1. SrCaHf7O16 [R3]: PBE0 electronic band gap at the PBE0 level 6.89 eV
2. Ba<sub>4</sub>Sb<sub>4</sub>Se<sub>11</sub> [Pnnm, orthorhombic]: PBE0 electronic band gap at the PBE0 level 2.29 eV
3. YTa<sub>3</sub>O<sub>9</sub> [P2<sub>1</sub>/m, monoclinic]: PBE0 electronic band gap at the PBE0 level 5.68 eV
4. SnV<sub>4</sub>O<sub>12</sub> [C2, monoclinic]: PBE0 electronic band gap at the PBE0 level 5.00 eV
5. LaSb3O9 [Cmcm]: PBE0 electronic band gap at the PBE0 level 4.25 eV
6. Rb<sub>5</sub>As<sub>2</sub>Br<sub>2</sub> [Cmce, orthorhombic]: PBE0 electronic band gap at the PBE0 level 1.36 eV
7. AlI<sub>3</sub>Cl<sub>6</sub> [C2/c, monoclinic]: PBE0 electronic band gap at the PBE0 level 3.37 eV
8. Ca<sub>5</sub>Ta<sub>4</sub>O<sub>15</sub> [P-3c1, trigonal]: PBE0 electronic band gap at the PBE0 level 6.02 eV